r2SCAN+rVV10 gives a surface Ir atom (bonded to 9 Ir, and to Co of the adsorbate; 0.1 Å above the adsorbate-free surface's top heavy atom) beside intact adsorbed CoCp2 on Ir(111) (clean surface) (θ = 0.98 nm⁻²) (remark: partly dissociated, with a bond stretched by over 18%) a shortest Ir-Ir bond distance of 2.68 angstrom, a longest Ir–Ir bond of 2.78 angstrom and an iridium–cobalt bond distance to the adsorbate of 2.48 angstrom.